Calculated properties

Task: estimate the r²SCAN+rVV10 result for HgAgCsTe<sub>2</sub> in I-4m2.
Answer: cell volume per atom 33 A^3/atom

Task: estimate the GGA-PBE result for WFeMg<sub>2</sub>O<sub>6</sub> in R3.
Answer: calculated density 5.89 g/cc, energy above the lowest-energy combination of other phases 89 meV per atom and cohesive energy (E<sub>coh</sub>) 5.63 eV per atom